formula	space group	system	theory	calculated band-gap energy [eV]	measured
tetragonal PbTaP	P4/nmm	-	HSE	0.00	-
Rh3As2	P-3m1	-	HSE	0.00	-
monoclinic Bi$_{4}$Se$_{4}$ICl$_{3}$	Cm	-	HSE06+D3(BJ)	1.79	-
cubic GaZnRhMg	F-43m	-	HSE12s	0.00	-
triclinic SnCd$_{2}$SiAsSb$_{3}$	P1	-	HISS	0.92	-
orthorhombic sulfur	Cmme	pressure: 1 GPa	HSE06+D3	1.66	S (native sulfur, Fddd) at ambient pressure: band gap = 2.6 eV (approximate)
hexagonal Ga$_{2}$Ti$_{6}$C	P-62m	-	HSE12s	0.00	-
Ag2GaBS4	I-4	-	GW (G0W0@r2SCAN)	2.81	-